Simulation summary

L21 Co2MnSn, (3 3 1) surface plane by r²SCAN -> surface energy γ 1.96 J/m²
ordered Rb0.5K0.5Pd2 in F-43m, #216 by r²SCAN -> V/N 20.6 Å3/atom
Sr3Al2N4 in Pnna, #52, neutral nitrogen-site vacancy, at the N-rich extreme by r2SCAN+rVV10 -> ΔEf 4.01 eV
HfSiO4 in Cmcm, #63 by r²SCAN -> calculated band gap 3.75 eV; vs expt.: HfSiO4 (amorphous): band gap = 6.0 eV
Mn2GeO6 in Pbcn by HSE -> calculated band gap 2.97 eV
RbPtCu5AlAs2 in P3m1 by r²SCAN -> V/N 17.6 Å3/atom
Pr5Pt2Bi in I4/mcm, #140 by GGA-PBEsol -> V/N 28.2 Å3/atom
Y2Mn3Te3O18 in R32, #155 by r2SCAN+rVV10 -> elastic shear modulus 62 GPa, Young modulus 160 GPa